Formula & Space group & Case & Functional & Result \\
\hline
trigonal cesium platinum carbide (Cs2PtC2) & No. 164 & - & r²SCAN & formation energy -0.23 eV per atom \\
orthorhombic intermetallic Nb3Mo3CuAl & No. 25 & - & vdW-DF-C09 & calculated band gap 0.00 eV \\
tetragonal GeSeSnTe & No. 99 & under uniaxial strain of +3% in the [100] direction & GGA-PBEsol & volume 27.3 Å³ per atom \\
orthorhombic hafnium titanium oxide (HfTi3O8) & No. 65 & biaxial ε_∥ = -3%, (100) plane & GFN1-xTB (tight binding) & hole mass (harmonic mean over directions) 0.828 m_e; energy relative to the unstrained cell 19.68 meV/atom; mean in-plane stress, positive in tension -11.72 GPa \\